Crystal; System; Method; Remark; Absolute value of C_Q(¹¹⁵In), averaged over 16 In-occupied sites [MHz]; Lowest absolute value of C_Q(¹¹⁵In) across 16 sites occupied by indium [MHz]; Maximum magnitude of the ¹¹⁵In quadrupolar coupling constant C_Q over 16 In sites [MHz]; Standard deviation (1σ) of the magnitude of the ¹¹⁵In quadrupolar coupling constant C_Q over 16 In sites [MHz]; Mean absolute value of C_Q(In-115) over the 7 sites bonded to 4 O plus 1 H [MHz]; Mean absolute value of C_Q(In-115) over the 7 sites bonded to 5 O plus 1 H [MHz]
glassy InGaZnO4; "nearest metal to an H on metal at an O vacancy holding one H (charge -1; with two electrons trapped on metals)"; HSE06 on r²SCAN geometries; "such values missed their lab check, which had only other elements; a learned potential made the glass; most sites may ionize in a larger cell; some sites include a lasting rearrangement of the glass; most sites are probably less stable than at charge +1"; 308; 97; 472; 95; 289; 293